Computed values

| formula | case | method | remark | thermodynamic transition level ε(+5/+4) relative to the valence band maximum of amorphous In2O3 [eV] |
|---|---|---|---|---|
| V_O–N complex near the a-HfO2/a-In2O3 interface | 2.0 Å from interface 1 on the amorphous HfO2 side | HISS | one site in one model; the passivant doesn't stay bonded at the defect; the defect moves or rebonds away from this site; includes a wider rearrangement of the stack; the same calculation in HSE06 missed its lab check | 1.43 |